Calculated properties

Formula; Symmetry; System; Functional; Remark; Tantalum-181 hyperfine A-tensor principal value closest to zero [MHz]; A(¹⁸¹Ta) principal component (intermediate in magnitude) [MHz]; Largest-magnitude principal value of A(¹⁸¹Ta) [MHz]
HfZrO₄ (HZO); Pc; gallium–tantalum defect pair (Ga_Hf–Ta_Hf), polar orthorhombic phase, Hf and Zr in alternate (001) planes, charge -1, spin 1/2, about C1 symmetry, nucleus: Ta with 7 O at 1.98 to 2.33 Å, part of the defect and with the most spin; HSE06 hybrid DFT; "transition-metal guests' couplings missed their lab check; much of the isotropic part may be the PAW potential's error; the PAW potential made test molecules' isotropic parts too large; the orbital term is left out, and may be large; the isotropic part lacks core polarization; in a test radical the isotropic part was over 25% off the all-electron value"; -375; -408; -620